{"compound": "elementary step 1,3-cyclohexadiene* → cyclo[CCHCH2CH2CHCH]* + H* over Co(0001)", "system": "chd: 1,3-cyclohexadiene", "method": "harmonic transition-state theory on RPBE//rev-vdW-DF2", "log10 of the forward rate constant in s⁻¹ (200 °C)": 7.3, "log10 of the forward rate constant in s⁻¹ (300 °C)": 8.4, "log10 of the forward rate constant in s⁻¹ (400 °C)": 9.1, "log10 of the backward rate constant in s⁻¹ (300 °C, per site at unit coverages)": 9.3, "log10 of the reaction probability per collision from the gas (300 °C)": -9.6}
{"compound": "SiO2(101) (α-cristobalite, single SiOH: 4.9 nm⁻²)", "system": "C atom (bonded to 3 H and O; one of 4 alike) of intact adsorbed Hf(OMe)4, adsorption density 0.61 nm⁻²", "method": "HSE06 ΔSCF on r2SCAN+rVV10 geometries", "remark": "its lab check passed, but had no case like this", "core-level C 1s binding energy (from the vacuum level of the adsorbate-free surface, calibrated to one measured line) [eV]": 291.41}
{"compound": "the gas-phase reaction Ge(NMe2)(OH)3 → Ge(NMe2)(OH)2 + OH", "method": "a collision-limit estimate on ωB97M-V//PBE0-D3(BJ)", "remark": "not checked against measurements", "log10 of an upper bound on the high-pressure rate constant in s⁻¹ (200 °C)": -28.9, "log10 of an upper bound on the high-pressure rate constant in s⁻¹ (300 °C)": -20.7, "log10 of an upper bound on the high-pressure rate constant in s⁻¹ (400 °C)": -15.0}
{"compound": "gas-phase addition pathway from MoO2Cl2 + H2 to MoH(O)(OH)Cl2", "method": "transition-state theory with Eckart tunneling on ωB97M-V//ωB97X-D3(BJ)", "remark": "not checked against measurements; may be far slower at low pressure", "log10 of the rate constant in cm³ molecule⁻¹ s⁻¹ (100 °C, high-pressure limit)": -35.5, "log10 of the rate constant in cm³ molecule⁻¹ s⁻¹ (200 °C, high-pressure limit)": -30.9, "log10 of the rate constant in cm³ molecule⁻¹ s⁻¹ (300 °C, high-pressure limit)": -27.6, "log10 of the rate constant in cm³ molecule⁻¹ s⁻¹ (400 °C, high-pressure limit)": -25.3}